{"formula": "BaTaO3", "sg": "Pm-3m, #221", "xc": "DFT-r2SCAN", "V/N [Å³/atom]": 13.7}
{"formula": "Pa-3 RuSe2(100) on Fd-3m Si(100)", "xc": "r2SCAN+rVV10 with HSE06 band edges", "VBO (RuSe2 relative to Si) [eV]": -1.02, "CBO (RuSe2 relative to Si) [eV]": -0.914}